compound	space group	case	method	remark	result
monoclinic zirconium(IV) oxide	-	pair made of a magnesium-on-zirconium substitution and a carbon-on-oxygen substitution	PBE0	the host may rearrange around C_O(+4)	binding energy E_b ((C_O–Mg_Zr)[2+] from C_O[4+] + Mg_Zr[2-], energy released on pairing) 3.27 eV
monoclinic gallium sesquioxide	-	pair made of a lithium-on-gallium substitution and a carbon-on-oxygen substitution	r²SCAN	-	binding energy E_b ((C_O–Li_Ga)[2+] from C_O[4+] + Li_Ga[2-], energy released on pairing) 4.60 eV
baddeleyite-type hafnium(IV) oxide	-	pair made of a zirconium-on-hafnium substitution and a sulfur-on-oxygen substitution	PBE0	S_O–Zr_Hf(+6) has rearranged away from the named sites; S_O–Zr_Hf(+6) may not be converged; the host may rearrange around S_O(+6); S_O(+6) may not be converged	binding energy E_b ((S_O–Zr_Hf)[6+] from S_O[6+] + Zr_Hf[0], energy released on pairing) -0.19 eV
θ-aluminum(III) oxide	C2/m	pair made of a nitrogen-on-oxygen substitution and a magnesium-on-aluminum substitution	HSE	-	binding energy E_b (E_F at midgap, energy released on pairing) -0.92 eV; binding energy E_b (E_F at the CBM, energy released on pairing) -1.04 eV; binding energy E_b (neutral pair from neutral constituents, energy released on pairing) 1.06 eV
sinoite (disilicon dinitride oxide)	-	pair made of an oxygen vacancy defect and a fluorine-on-oxygen substitution	PBE0	-	binding energy E_b ((F_O–Vac_O)[3+] from F_O[1+] + Vac_O[2+], energy released on pairing) -0.90 eV; binding energy E_b ((F_O–Vac_O)[1+] from F_O[1+] + Vac_O[0], energy released on pairing) 0.02 eV; binding energy E_b ((F_O–Vac_O)[1-] from F_O[1-] + Vac_O[0], energy released on pairing) 0.11 eV; binding energy E_b ((F_O–Vac_O)[2-] from F_O[1-] + Vac_O[1-], energy released on pairing) -0.15 eV
HfSiO4 (hafnium(IV) silicate)	I4_1/amd	pair made of the hydrogen interstitial and a nitrogen-on-oxygen substitution	HSE	N_O–H_i(+6) may not be converged; the host may rearrange around N_O–H_i(+6); N_O(+5) may not be converged; the host may rearrange around N_O(+5)	binding energy E_b (E_F at the VBM, energy released on pairing) -1.07 eV
zinc blende gallium monoarsenide	F-43m	pair made of a tellurium-on-arsenic substitution and arsenic on the gallium site	HSE	-	binding energy E_b ((As_Ga–Te_As)[1+] from As_Ga[0] + Te_As[1+], energy released on pairing) 0.48 eV; binding energy E_b ((As_Ga–Te_As)[0] from As_Ga[0] + Te_As[1+] + e⁻, energy released on pairing) 0.49 eV
beta-trisilicon tetranitride	P6_3/m	pair made of the oxygen interstitial and a phosphorus-on-silicon substitution	HSE	the host may rearrange around P_Si–O_i(-3); some electrons of P_Si(-3) may be the host's own; the host may rearrange around O_i(-2)	binding energy E_b (E_F at the CBM, energy released on pairing) -1.41 eV